First-principles data

According to r2SCAN+rVV10, rhombohedral calcium tetrafluoroborate in R-3 has a valence-band separation E$_{v1}$ − E$_{v2}$ of 0.08 eV. At the DFT-r2SCAN level, Cu2Ga2TeS3 in C2 shows a valence-band separation E$_{v1}$ − E$_{v2}$ of 0.04 eV. According to r2SCAN+rVV10, C6H4N2O in P21/c has a valence-band separation E$_{v1}$ − E$_{v2}$ of 0.00 eV. At the DFT-r2SCAN level, tetragonal lithium metatantalate in P4/mbm shows a valence-band separation E$_{v1}$ − E$_{v2}$ of 0.00 eV. According to DFT-r2SCAN, triclinic K$_4$SnAs$_2$F$_{14}$ in P-1 has a valence-band separation E$_{v1}$ − E$_{v2}$ of 0.11 eV. According to DFT-r2SCAN, tetragonal RhSbO$_4$ in I4$_1$md has a valence-band separation E$_{v1}$ − E$_{v2}$ of 0.25 eV. At the r2SCAN+rVV10 level, monoclinic Na$_2$PbHfCl$_8$ in P2/m shows a valence-band separation E$_{v1}$ − E$_{v2}$ of 0.79 eV. According to r2SCAN+rVV10, trigonal RbCaBiCl$_6$ in P-31c has a valence-band separation E$_{v1}$ − E$_{v2}$ of 0.00 eV. According to DFT-r2SCAN, orthorhombic BaMoON$_2$ in C222$_1$ has a valence-band separation E$_{v1}$ − E$_{v2}$ of 0.00 eV. According to DFT-r2SCAN, monoclinic LiC$_2$O$_2$ in C2/m has a valence-band separation E$_{v1}$ − E$_{v2}$ of 0.56 eV. According to DFT-r2SCAN, full-Heusler Li$_2$TlBi has a valence-band separation E$_{v1}$ − E$_{v2}$ of 0.76 eV. According to r2SCAN+rVV10, monoclinic C$_{13}$H$_{10}$FNO$_4$S in Pc has a valence-band separation E$_{v1}$ − E$_{v2}$ of 0.00 eV. At the DFT-r2SCAN level, triclinic Cu$_2$InAlSeS$_3$ in P1 shows a valence-band separation E$_{v1}$ − E$_{v2}$ of 0.03 eV. According to r2SCAN+rVV10, rhombohedral CsLi$_2$LaI$_6$ in R-3 has a valence-band separation E$_{v1}$ − E$_{v2}$ of 0.00 eV. According to r2SCAN+rVV10, monoclinic LaAtCl$_2$ in P2$_1$/m has a valence-band separation E$_{v1}$ − E$_{v2}$ of 0.10 eV. At the DFT-r2SCAN level, monoclinic Sr$_6$Lu$_2$Al$_4$O$_{15}$ in C2 shows a valence-band separation E$_{v1}$ − E$_{v2}$ of 0.01 eV.